First-principles data

We ran DFT-PBEsol on a slab model of the (001) surface of CrAl2 (about 12 Å thick, with Mg for the outermost Al) and found that its net magnetization is 0.8 μ_B/atom.
We ran DFT-r2SCAN on the ErFe2B2 (100) surface (space group I4/mmm) (3.6 Å film) (remark: doubtful: the cell isn't fully relaxed) and found that its net magnetization is 1.5 μ_B/atom.
We ran DFT-PBEsol on the MoCo8 (001) surface (space group I4/mmm) (5.2 Å film) and found that its net magnetization is 1.2 μ_B/atom.
We ran HLE16 on the MnPbTeO6 (11-20) surface (space group P312) (7.7 Å film) (remark: not the ground state) and found that its net magnetization is 0.3 μ_B/atom.
We ran HSE03 on MnCo3B2 (space group Fmm2) and found that its net magnetization is 1.2 μ_B/atom.